Computed values

Within optB88-vdW, an As_Sc⁰ center (next to 2 As, 1 S and 3 Te) in Sc₈As₃Te₄S [R3̄m, No. 166] (32-atom host supercell, chemical potentials taken from the elemental phases) (remark: doubtful: it includes the strain energy of another functional's geometry) is found to have a formation energy of 3.28 eV.

Within PBEsol, the Ta₁₁Ru(001) surface [Immm, No. 71] (6.9 Å thick film) is found to have a WF of 4.85 eV.

HfSnTe₄ [Cmc2₁, No. 36] was studied in r²SCAN+D3(BJ), where its unit-cell edge length a equals 4.064 Å, its lattice parameter b equals 16.37 Å and its cell parameter along the c axis equals 11.43 Å.

Ag₂ZnCl₄ [I4̄, No. 82] was studied in evGW0@r²SCAN, where its computed largest gap near EF equals 4.540 eV and its computed E_LUMO − E_HOMO equals 4.540 eV.

A Si_Ge center in BaMgAgGe₂ [I4̄m2, No. 119] (substituted fraction x = 1/10) was studied in r2SCAN, where its density of electronic states g(E) within roughly 0.4 eV on either side of the Fermi level equals 0.272 states/eV per atom.

Within HSE06+D3(BJ), HfZrPtTe₆ [P3m1, No. 156] is found to have a density of electronic states g(E) within roughly 0.4 eV on either side of the Fermi level of 0.174 states/eV per atom.

ZrTaW₄ [P6₃mc, No. 186] was studied in rMS-RPBEl (remark: doubtful: it includes the strain energy of another functional's geometry), where its enthalpy of mixing ΔH_mix from the P63/mmc end members TaW₂ and ZrW₂ equals -5.877 meV/atom.

the Ta₂Mo₅(0001) surface [R3̄m, No. 166] (12.8 Å thick film) was studied in r2SCAN, where its average nearest-neighbor distance ⟨dNN⟩ equals 2.643 Å, its z_max − z_min of the slab's atomic positions equals 11.47 Å and its minimum interatomic distance equals 2.494 Å.

Within r²SCAN+rVV10, a Co_Ni center in MgNi₂O₄ [Cmcm, No. 63] (substituted fraction x = 1/12) (remark: doubtful: it includes the strain energy of another functional's geometry) is found to have an energy of substitution of -0.65 eV.

Within HSE06, a Hg_Zn center in ZnBF₅ [C2/c, No. 15] (substituted fraction x = 1/4) is found to have a mean dopant-site bond length (CN = 2) of 2.029 Å and a volumetric strain based on volume per atom of 6.056 %.

Within r2SCAN, CoPd2 [Immm] is found to have a volume of 13.9 A^3/atom.

Co2Al3 [I4/mmm] was studied in r2SCAN, where its density of electronic states g(E) within roughly 0.4 eV on either side of the Fermi level equals 0.267 states/eV per atom, its near-EF spin polarization equals 46.34 % and its maximum local spin moment equals 0.767 μ_B.

Within PBEsol, PdNiSn [P2₁/m, No. 11] is found to have a Debye temperature ΘD from the average sound velocity of 279.7 K.

Within HSE06, the (10-10) surface of Cs2InBiI6 [R-3] (10.2 Å film) is found to have an EA of 3.86 eV.

the YPdGe₂(010) surface [P2₁/m, No. 11] (8.5 Å thick film) was studied in r²SCAN+D3(BJ)-ATM, where its WF equals 4.04 eV.

the CaTlSbCl₆(112̄0) surface [P312, No. 149] (10.5 Å thick film) was studied in HSE06, where its valence band maximum below the vacuum level equals 7.26 eV.

Experiment gives PtS (P42/mmc) an optical gap of 0.8 eV (298 K). Within MN12-SX, PtS [P4₂/m, No. 84] is found to have a computed largest gap near EF of 1.528 eV and a computed E_LUMO − E_HOMO of 1.528 eV.

The (001) surface of Ti5Co6Ni [Immm] (17.8 Å film) was studied in PBEsol, where its computed bandgap equals 0.00 eV.

Si₅C [P4̄m2, No. 115] was studied in r2SCAN, where its unit-cell edge length a equals 3.591 Å and its cell parameter along the c axis equals 15.26 Å.

A Mo_Se⁰ center (next to 3 Mo) in WMo₃S₄Se₄ [Pmm2, No. 25] (24-atom host supercell, chemical potentials taken from the elemental phases) was studied in rVV10, where its formation energy equals 4.62 eV.

An I_Cl center in LuWO₄Cl [P1̄, No. 2] (substituted fraction x = 1/4) was studied in HSE06 (remark: doubtful: it includes the strain energy of another functional's geometry), where its energy of substitution equals 1.29 eV.

Within PBEsol, SrPb₂Sn₃Se₉ [C2, No. 5] is found to have an enthalpy of mixing ΔH_mix from the Amm2 end members PbSnSe₃ and SrSnSe₃ of 0.071 meV/atom.

A Tl_In center in InGaSe₂ [Pmma, No. 51] (substituted fraction x = 1/8) was studied in TASK, where its computed largest gap near EF equals 1.506 eV and its computed E_LUMO − E_HOMO equals 1.506 eV.

A Pt_Ag center in Ag₂Cu₃Al₈ [Cmmm, No. 65] (substituted fraction x = 1/4) was studied in HSE06, where its energy of substitution equals -3.29 eV.

An ultrathin sheet of BSe [R3̄m, No. 166] (1 layer thick) was studied in r²SCAN+rVV10, where its cleavage energy equals 0.28 J/m^2.

Within PET-OMAD-S (machine-learned potential), the Hf₈Sn(100) surface [I4/mmm, No. 139] (18.9 Å thick film) is found to have a surface formation energy of 2.06 J/m^2.

the LiCrGe₂O₆(010) surface [C2/c, No. 15] (8.5 Å thick film) was studied in r2SCAN, where its valence band maximum below the vacuum level equals 5.46 eV.

Within r2SCAN, an As_Ge center in GeSi₈C [Cm, No. 8] (substituted fraction x = 1/4) is found to have a computed E_LUMO − E_HOMO of 0.000 eV.

Mn₃FeIr₁₂ [Im3̄m, No. 229] was studied in LDA, where its net magnetization equals 0.43 μ_B/atom.

the SrCF(010) surface [C2/m, No. 12] (10.2 Å thick film) was studied in vdW-DF3-opt1 (remark: doubtful: it includes the strain energy of another functional's geometry), where its surface formation energy equals 0.78 J/m^2.

the MnSbS₂Cl(010) surface [Pnma, No. 62] (7.5 Å thick film) was studied in r²SCAN+rVV10 (remark: not the ground state; doubtful: it includes the strain energy of another functional's geometry), where its surface formation energy equals 0.49 J/m^2.

the Y₆AuSe₅(010) surface [C2/m, No. 12] (12.1 Å thick film) was studied in SOGGA, where its density of electronic states g(E) within roughly 0.2 eV on either side of the Fermi level equals 0.494 states/eV per atom.